At the r2SCAN level, the (101) surface of NaUO2(BO3) (space group Pbcm) (ending in 2 O (out of NaO3) over O (out of OB), B (out of OB), NaO (out of NaO3) and U) shows a tensile surface stress averaged over directions of 0.2 N/m.

At the r2SCAN+rVV10 level, the (001) surface of Sc5Se8 (space group C2/m) (ending in 2 Se over 3 Sc and, on the other side, ending in Se over Se and 2 Sc) shows a mean surface energy of 0.60 J/m² and a mean tensile surface stress averaged over directions of -0.1 N/m.

According to r2SCAN, the (001) surface of NaH3Se2O6 (space group P21/c) (ending in O over HSe, from the bulk band edges) has an electron affinity of 1.84 eV.

At the r2SCAN with HSE06 band edges level, Ta_In in cubic In₂O₃ (Wyckoff 24d, x = 0.28, y = 0, z = 0.25, optimal growth conditions for forming this defect) (remark: further charges may be stable; Its formation energy is below zero at every Fermi level, so either the crystal takes up this defect in bulk, or a competing phase that would limit it isn't listed) shows a formation energy with Fermi level at valence band top (charge +2) of -5.37 eV, a formation energy with Fermi level at valence band top (charge +1) of -2.87 eV and a formation energy with Fermi level at valence band top (charge 0) of -0.30 eV.